Simulation summary

| Compound | Symmetry | Case | Method | Remark | Result |
|---|---|---|---|---|---|
| RhAl (rhodium aluminide) | Pm-3m, No. 221 | randomly placed Al vacancies, 11.8 defects per 100 lattice sites, i.e. 24% of the Al sublattice | r2SCAN on PBEsol geometries | - | approximate relative contribution of rhodium to the PDOS at EF 97 %; approximate relative contribution of aluminum to the PDOS at EF 3 % |
| MoSi2 (moly disilicide) | I4/mmm, No. 139 | randomly placed P atoms on Si sites, 3.2 defects per 100 lattice sites, i.e. 5% of the Si sublattice | r2SCAN on PBEsol geometries | - | approximate relative contribution of molybdenum to the PDOS at EF 78 %; approximate relative contribution of silicon to the PDOS at EF 20 %; approximate relative contribution of phosphorus to the PDOS at EF 2 % |
| WC | P-6m2 | randomly placed Cl atoms on C sites, 5.9 per 100 lattice sites, or 12% of the C sites | r2SCAN on PBEsol geometries | - | approximate relative contribution of tungsten to the PDOS at EF 96 %; approximate relative contribution of carbon to the PDOS at EF 3 %; approximate relative contribution of chlorine to the PDOS at EF 1 % |
| TiN (titanium(III) nitride) | Fm-3m, No. 225 | randomly placed O atoms on N sites, 5.8 defects per 100 lattice sites, i.e. 12% of the N sublattice | r2SCAN on PBEsol geometries | - | approximate relative contribution of titanium to the PDOS at EF 90 %; approximate relative contribution of nitrogen to the PDOS at EF 9 %; approximate relative contribution of oxygen to the PDOS at EF 2 % |
| TiSi (titanium monosilicide) | Pnma, No. 62 | randomly placed Si vacancies, 12.0 defects per 100 lattice sites, i.e. 24% of the Si sublattice | r2SCAN on PBEsol geometries | the lattice partly rebuilt itself on relaxing; a cell changed shape, which a film might not allow; not fully relaxed | approximate relative contribution of titanium to the PDOS at EF 97 %; approximate relative contribution of silicon to the PDOS at EF 3 % |
| TiAl2 | Cmmm, No. 65 | randomly placed Al vacancies, 6.2 defects per 100 lattice sites, i.e. 9% of the Al sublattice | r2SCAN on PBEsol geometries | - | approximate relative contribution of titanium to the PDOS at EF 92 %; approximate relative contribution of aluminum to the PDOS at EF 8 % |
| Ni2Si | Pnma | randomly placed interstitial O atoms, 12.0 per 100 lattice sites | r2SCAN on PBEsol geometries | a cell changed shape, which a film might not allow; not fully relaxed | approximate relative contribution of silicon to the PDOS at EF 6 %; approximate relative contribution of nickel to the PDOS at EF 90 %; approximate relative contribution of oxygen to the PDOS at EF 4 % |
| RuAl (ruthenium monoaluminide) | Pm-3m, No. 221 | randomly placed Cu atoms on Ru sites, 2.8 defects per 100 lattice sites, i.e. 6% of the Ru sublattice | r2SCAN on PBEsol geometries | - | approximate relative contribution of ruthenium to the PDOS at EF 99 %; approximate relative contribution of aluminum to the PDOS at EF 0.0 %; approximate relative contribution of copper to the PDOS at EF 1 % |
| TaN | Fm-3m | randomly placed H atoms on N sites, 12.0 per 100 lattice sites, or 24% of the N sites | r2SCAN on PBEsol geometries | the perfect host distorts too | approximate relative contribution of tantalum to the PDOS at EF 90 %; approximate relative contribution of nitrogen to the PDOS at EF 10 %; approximate relative contribution of hydrogen to the PDOS at EF 0.0 % |
| RhSi (rhodium monosilicide) | Pnma, No. 62 | randomly placed Rh atoms on Si sites, 6.0 defects per 100 lattice sites, i.e. 12% of the Si sublattice | r2SCAN on PBEsol geometries | many defects may have changed form on relaxing; a cell changed shape, which a film might not allow | approximate relative contribution of silicon to the PDOS at EF 7 %; approximate relative contribution of rhodium to the PDOS at EF 93 % |
| Ir (iridium) | Fm-3m, No. 225 | randomly placed P atoms on Ir sites, 2.9 defects per 100 lattice sites | r2SCAN on PBEsol geometries | - | approximate relative contribution of iridium to the PDOS at EF 99 %; approximate relative contribution of phosphorus to the PDOS at EF 1 % |
| non-crystalline Rh65O35 | - | structure obtained by quenching the liquid | r2SCAN on PBEsol geometries | a learned potential made the glass | approximate fraction of the projected DOS at the Fermi energy on Rh atoms 92 %; approximate fraction of the projected DOS at the Fermi energy on O atoms 8 % |
| TiSi2 (titanium disilicide) | Cmcm, No. 63 | randomly placed Ti atoms on Si sites, 6.1 defects per 100 lattice sites, i.e. 9% of the Si sublattice | r2SCAN on PBEsol geometries | - | approximate relative contribution of titanium to the PDOS at EF 89 %; approximate relative contribution of silicon to the PDOS at EF 11 % |
| non-crystalline Al2Ca | - | structure obtained by quenching the liquid | r2SCAN on PBEsol geometries | a learned potential made the glass | approximate fraction of the projected DOS at the Fermi energy on Al atoms 52 %; approximate fraction of the projected DOS at the Fermi energy on Ca atoms 48 % |
| WSi2 (tungsten silicide) | I4/mmm, No. 139 | randomly placed interstitial O atoms, 12.2 defects per 100 lattice sites | r2SCAN on PBEsol geometries | - | approximate relative contribution of tungsten to the PDOS at EF 78 %; approximate relative contribution of silicon to the PDOS at EF 18 %; approximate relative contribution of oxygen to the PDOS at EF 4 % |
| Al3Nb (niobium trialuminide) | I4/mmm, No. 139 | randomly placed Nb vacancies, D0_22 phase, defects on 12% of Nb sites, or 3.1 per 100 total sites | r2SCAN on PBEsol geometries | - | approximate relative contribution of aluminum to the PDOS at EF 23 %; approximate relative contribution of niobium to the PDOS at EF 77 % |
| Ta2N (tantalum heminitride) | P-3m1, No. 164 | randomly placed H atoms on N sites, 3.0 defects per 100 lattice sites, i.e. 9% of the N sublattice | r2SCAN on PBEsol geometries | - | approximate relative contribution of tantalum to the PDOS at EF 96 %; approximate relative contribution of nitrogen to the PDOS at EF 4 %; approximate relative contribution of hydrogen to the PDOS at EF 0.0 % |
| Ta (elemental tantalum) | Im-3m, No. 229 | randomly placed interstitial C atoms, 6.0 defects per 100 lattice sites | r2SCAN on PBEsol geometries | - | approximate relative contribution of tantalum to the PDOS at EF 100 %; approximate relative contribution of carbon to the PDOS at EF 0.0 % |
| Al3Ru2 | I4/mmm, No. 139 | randomly placed Al vacancies, 12.0 defects per 100 lattice sites, i.e. 20% of the Al sublattice | r2SCAN on PBEsol geometries | the lattice partly rebuilt itself on relaxing; a cell changed shape, which a film might not allow; not fully relaxed | approximate relative contribution of aluminum to the PDOS at EF 3 %; approximate relative contribution of ruthenium to the PDOS at EF 97 % |
| AlCu3 | Pmmn, No. 59 | antisite disorder, degree of long-range order η = 0.75, 1 for perfect order, 0 for a random alloy | r2SCAN on PBEsol geometries | - | approximate relative contribution of aluminum to the PDOS at EF 10 %; approximate relative contribution of copper to the PDOS at EF 90 % |
| Ru (elemental ruthenium) | P6_3/mmc, No. 194 | randomly placed interstitial N atoms, 6.2 defects per 100 lattice sites | r2SCAN on PBEsol geometries | - | approximate relative contribution of ruthenium to the PDOS at EF 99 %; approximate relative contribution of nitrogen to the PDOS at EF 1 % |
| AlPd | P2_13, No. 198 | randomly placed Al vacancies, 6.2 defects per 100 lattice sites, i.e. 12% of the Al sublattice | r2SCAN on PBEsol geometries | - | approximate relative contribution of aluminum to the PDOS at EF 15 %; approximate relative contribution of palladium to the PDOS at EF 85 % |
| Ti5Si3 | P63/mcm | randomly placed Si vacancies, 6.2 per 100 lattice sites, or 17% of the Si sites | r2SCAN on PBEsol geometries | run without spin, though such a defect may be magnetic | approximate relative contribution of titanium to the PDOS at EF 99 %; approximate relative contribution of silicon to the PDOS at EF 1 % |
| Al3Zr (zirconium trialuminide) | I4/mmm, No. 139 | randomly placed Al atoms on Zr sites, D023 phase, concentration of 48% on the Zr sublattice, or 12.0 per 100 total lattice sites | r2SCAN on PBEsol geometries | - | approximate relative contribution of zirconium to the PDOS at EF 50 %; approximate relative contribution of aluminum to the PDOS at EF 50 % |